Simulation summary

| Crystal | Symmetry | Case | Method | Result |
|---|---|---|---|---|
| tetragonal Sr2Sc2Bi2S | I4/mmm, #139 | neutral antisite Sr on the Bi sublattice (Sr_Bi), 35-atom cell, chemical potentials of the pure elements | r²SCAN | formation energy 4.75 eV |
| tetragonal Zr2Ru3In | P4/mmm, #123 | - | mTASK | density of states within about 0.4 eV of the Fermi level 0.339 states/eV per atom |
| cubic K2NaGaH6 | Fm-3m, #225 | - | PET-OMAD-S (machine-learned potential) | Poisson's ratio (Hill average) 0.183; longitudinal speed of sound in a polycrystal 4.788 km/s; transverse speed of sound in a polycrystal 2.983 km/s; elastic Debye temperature 416.7 K |
| HfNbMn2 | Fm-3m | neutral Nb vacancy, 32-atom cell | PBEsol+DMFT | largest lasting moment of a d shell in the paramagnet 0.681 μB; largest instantaneous moment of a d shell 2.013 μB |